- single adatom of Al at a step of type A (square microfacet) on Hf(0001): r2SCAN+rVV10 (remark: this method missed its lab check on barriers; the slab's magnetism may be an artefact) activation energy for adatom hopping along the foot of the step 0.568 eV, step-edge crossing barrier for a downward hop, referenced to the adatom at the upper edge 1.108 eV, step-descent barrier by exchange, from the upper step edge 0.505 eV
- pristine Rh(111), band of the antisymmetric C-H stretch of CH3 bonded to O (2 modes per cell) at the reacting site before the step OMe* → O* + CH3* (earlier: OMe is adsorbed alone), 1.0 nm² cell: rev-vdW-DF2 (remark: such values missed their lab check in r2SCAN+rVV10) intensity-weighted band centre (harmonic) 3009 1/cm
- La₂Si₂O₇ in the amorphous state, reaction Si-O + H2 → Si-H + H-O of one molecule with one Si-O bond, at one 1.61 Å bond picked as typical, with the attacked Si bonded to 4 O, and the leaving O to 1 Si and 2 La at angles of 95° and 139° to the bond: rev-vdW-DF2 on r2SCAN+rVV10 geometries (remark: barely checked against measurements; a learned potential made the glass; other bonds change too; probably about 0.2 eV too low, to judge by coupled cluster on molecules; the search is unsure in glasses with a metal; includes the molecule's move from another atom, where it may react more easily; the attacked bond doesn't fully break) activation barrier ΔE‡ referenced to the molecule's most stable precursor state at the bond 2.20 eV
- Co substituting for Si at the (131) twin boundary in C54 TiSi2, 1.37 solute atoms per nm², with a the shortest axis and c the longest: DFT (PBEsol) (remark: not checked against measurements) minimum E_seg with respect to an equivalent bulk TiSi₂ site (negative if bound) -1.48 eV
- bare CoSi2(111), ending in a Si-Co-Si trilayer, ordered monolayer of the amine C8H19N (R-NH2 → RNH2*, R = octyl): BEEF-vdW on rev-vdW-DF2 geometries (remark: not checked against measurements; a small difference, which magnifies errors; at one density or more, not every molecule is bonded to the surface) grafting energy per additional molecule between grafting densities of 3.28 and 4.10 nm⁻² (negative = favourable) -0.9 eV, grafting energy per additional molecule between grafting densities of 4.10 and 5.47 nm⁻² (negative = favourable) 2.4 eV
- single adatom of Ir at a step of type A (square microfacet) on Ag(111): r2SCAN+rVV10 (remark: the adatom is metastable, as it's lower once it enters or rearranges the surface) total-energy difference, adatom at the base of the step minus adatom on the terrace -1.151 eV
- Ca-Si co-doped wurtzite AlN with 16.7% Ca and 16.7% Si on the cation sites, (0001) film at +1% biaxial strain, one quasi-random Al32Ca8Si8N48 cell, uniform polarization reversal through the layered hexagonal structure: DFT (r2SCAN) (remark: the same calculation in r2SCAN+rVV10 missed its lab check; real films switch at far lower fields) intrinsic switching field from the maximum slope of the energy path, forward 37.7 MV/cm, theoretical intrinsic coercivity from the steepest slope of the polarization-reversal path, backward 39.1 MV/cm
- the aqueous cleavage of the Al-N bond of Al(OH)2(H2O)-NHAl(OH)2(H2O) (a cluster model of AlN) by NH3, 3 further explicit waters, etchant at 1 mol/L, a path on which the metal first binds the new group: LC-ωPBE-D3(BJ)/SMD//B3LYP-D4 (remark: this method missed its lab check; the change with temperature is unreliable; the metal has fewer neighbors than in many solids, so may react far more easily than its film; the metal may hold too few waters; ωB97M-V's barriers on metals are below measured ones; forms with a further bridge, which can be much lower, were left out) per-bond log10 TST rate (rate in s⁻¹) for 1 M etchant at T = 80 °C 3.1